Calculated properties

| formula | symmetry | theory | result |
|---|---|---|---|
| LaCuAl2Si | I4mm | r²SCAN | quadrupole coupling size (Cu) 3.83 MHz; highest NQR line (Cu) 1.91 MHz; field gradient Vzz (Al) 2.18 ×10²¹ V/m²; field gradient's asymmetry (Al) 0.26; quadrupole coupling size (Al) 7.71 MHz; highest NQR line (Al) 2.28 MHz |
| Na3BiSiO4(CO3) | P21/m, #11 | r²SCAN | hole mass (along b) 0.35 m_e; hole mass (at 5° from a) 6.0 m_e; hole mass (at 5° from the normal to the ab plane) 13 m_e |